Simulation summary

Within LAK, Rb2InBiBr6 (Fm-3m) is found to have a directionally averaged hole effective mass (harmonic mean) of 0.109 m_e and a median optical transition energy E_med of 3.734 eV.

Within DFT (LDA), C14H12O8S4 (P-1) (+3.6% uniaxial strain along [100], other dimensions held) (remark: doubtful) is found to have a directionally averaged hole effective mass (harmonic mean) of 2.367 m_e.

RbPbRhF6 (F-43m) was studied in DFT (LDA), where its directionally averaged hole effective mass (harmonic mean) equals 4.591 m_e.

Within TASK, GaCd₂LiSe₄ (I4̄2m) is found to have a directionally averaged hole effective mass (harmonic mean) of 0.482 m_e.

C4H6N6Se3 (C2/c) was studied in rVV10, where its directionally averaged hole effective mass (harmonic mean) equals 1.474 m_e, its Voigt–Reuss–Hill shear modulus equals 10.03 GPa, its isotropic Young's modulus in the Voigt–Reuss–Hill (VRH) scheme equals 25.27 GPa and its Poisson's ratio (Voigt–Reuss–Hill average) equals 0.259.

Within DFT (r2SCAN), SnGa₂MgO₆ (R3) is found to have a directionally averaged hole effective mass (harmonic mean) of 1.655 m_e and a median optical transition energy E_med of 10.29 eV.

Within DFT-PBEsol, tetragonal thallium monosulfide (I4/mcm) (remark: doubtful: the gap is so narrow that the bands may be inverted) is found to have a directionally averaged hole effective mass (harmonic mean) of 0.468 m_e. Experiment gives it a hole mass of 0.11 m_e (tetragonal, density-of-states).

NaLiHfTeO6 (R3) was studied in DFT-PBEsol (remark: doubtful), where its directionally averaged hole effective mass (harmonic mean) equals 4.322 m_e.

Within DFT (LDA), CoNbSi (F4̄3m) is found to have a directionally averaged hole effective mass (harmonic mean) of 0.523 m_e.

InGaSSe (Pmn21) was studied in DFT (LDA) (remark: doubtful: it relaxed to a cell whose proportions differ from the given one's by over 8%), where its directionally averaged hole effective mass (harmonic mean) equals 0.374 m_e.

Within DFT-PBEsol, Pb₄GeTe₅ (I4) (remark: doubtful) is found to have a directionally averaged hole effective mass (harmonic mean) of 0.138 m_e.

Sn₃Ba₈GeP₈ (P1) (-2.4% biaxial strain in the (001) plane, other dimensions held) was studied in DFT (r2SCAN), where its directionally averaged hole effective mass (harmonic mean) equals 0.592 m_e and its average in-plane stress (tensile positive) equals -2.540 GPa.

ZnHgCd₃S₅ (R3m) was studied in mBEEF, where its directionally averaged hole effective mass (harmonic mean) equals 0.399 m_e.

Within r2SCAN+D3(BJ), ZrSSe (Pmn2₁) is found to have a directionally averaged hole effective mass (harmonic mean) of 0.340 m_e, a Voigt–Reuss–Hill shear modulus of 20.45 GPa, an isotropic Young's modulus in the Voigt–Reuss–Hill (VRH) scheme of 51.27 GPa and a Poisson's ratio (Voigt–Reuss–Hill average) of 0.254.

Within DFT (LDA), stannous oxide (Cmce) (remark: doubtful: it relaxed to a cell whose proportions differ from the given one's by over 8%) is found to have a directionally averaged hole effective mass (harmonic mean) of 0.785 m_e.

Within DFT (LDA), C₂₀H₁₀N₂ (P1̄) (at 4 GPa) is found to have a directionally averaged hole effective mass (harmonic mean) of 2.257 m_e.